Computed values

Compound; Case; Functional; Remark; Result
AlEt3 adsorbed on α-cristobalite SiO2(101) with 4.9 single silanols per nm²; molecular adsorption, coverage 0.61 nm⁻²; r2SCAN+rVV10; "this method missed its lab check; counts from the monomer, though the vapour can be largely dimers"; adsorption energy (negative if bound) -1.34 eV
tBuCOOH adsorbed on amorphous HfO2 with 6.7 OH per nm²; molecular adsorption, coverage 0.84 nm⁻²; ωB97M-V//r2SCAN+rVV10; "not checked against measurements; one small patch, and a learned potential made the glass; at best metastable, as a reacted form is lower in r2SCAN+rVV10"; adsorption energy (negative if bound) -1.59 eV
SF₆ on a Si(100)-(2×1) slab whose dimers each hold one NH₂ and one H, with all NH₂ on the same side of the row; molecular adsorption, coverage 0.85 nm⁻²; HSE06-D3//r2SCAN+rVV10; "not checked against measurements; at best metastable, as a reacted form is lower in r2SCAN+rVV10"; adsorption energy (negative if bound) -0.21 eV
GaEt3 adsorbed on amorphous Al2O3 with 7.2 OH per nm²; molecular adsorption, coverage 0.90 nm⁻²; HSE06-D3//r2SCAN+rVV10; "not checked against measurements; one small patch, and a learned potential made the glass; the surface is metastable, as it has a lower form"; adsorption energy (negative if bound) -1.49 eV
CH3CH(CH3)CH2CH(CH3)CH3 adsorbed on Ru(10-15); -; optB88-vdW//rev-vdW-DF2; the same calculation in rev-vdW-DF2 missed its lab check; "adsorption energy (negative if bound) -1.12 eV; formation energy (against CH4(g) and H2(g)) 2.63 eV"
HCHO on Rh(111); -; r2SCAN+rVV10//rev-vdW-DF2; "the same calculation in rev-vdW-DF2 missed its lab check; the slab's lower magnetic state isn't used"; "adsorption energy (negative if bound) -1.40 eV; formation energy (against CH4(g), H2O(g) and H2(g)) 1.21 eV"
MoCl₃ on Mo(111); -; optB88-vdW//rev-vdW-DF2; "the same calculation in rev-vdW-DF2 missed its lab check; some starts fell apart, so it may be short-lived"; "adsorption energy (negative if bound) -7.07 eV; formation energy (against Mo(s), HCl(g) and H2(g)) -6.28 eV"